DFT (PBEsol) gives monoclinic NaY₂AgSe₄ [#10] (3 GPa) a calculated direct gap E_g,dir of 1.720 eV.
DFT (PBEsol) gives calcium metagermanate perovskite [#62] (uniaxial strain ∥ [001]: +0.5%) a calculated direct gap E_g,dir of 2.419 eV.
HSE06 hybrid DFT gives monoclinic ScGaAl₂N₄ [#6] ((100) plane strained biaxially by -1%) a calculated direct gap E_g,dir of 4.597 eV.
Hartree-Fock predicts that AgScO2 [P63/mmc] has a calculated direct gap E_g,dir of 11.92 eV.
QSGW gives rhombohedral magnesium metastannate (MgSnO₃) [#167] a calculated direct gap E_g,dir of 5.339 eV.
HSE06 hybrid DFT gives tetragonal Cs₂SiClBr₅ [#107] a calculated direct gap E_g,dir of 3.191 eV.
DFT-LDA gives monoclinic Cu₂CaSnSe₃S [#8] a calculated direct gap E_g,dir of 0.412 eV.
HSE06 hybrid DFT gives rhombohedral ordered Cs₀.₅K₀.₅H [#160] a calculated direct gap E_g,dir of 3.680 eV, a reciprocal of the direction-averaged inverse hole effective mass of 0.905 m0, a Voigt–Reuss–Hill shear modulus of 7.51 GPa, a Young's modulus E in the Hill approximation of 18.52 GPa, an elastic constant C11 of 22.02 GPa and an elastic constant C12 of 7.74 GPa.
HSE06 hybrid DFT predicts that monoclinic LiHBrI [#6] has a calculated direct gap E_g,dir of 4.640 eV.
GW (G0W0 from HSE06) predicts that Li2TiF6 [P-31m] (on the lattice of Li2HfF6) has a calculated direct gap E_g,dir of 9.668 eV.
HSE12s gives tetragonal Al₂SnSe [#122] a calculated direct gap E_g,dir of 1.627 eV.
DD-RSH-CAM+SOC gives Ag2VPO6 [C2/m] (at 6 GPa) a calculated direct gap E_g,dir of 4.509 eV.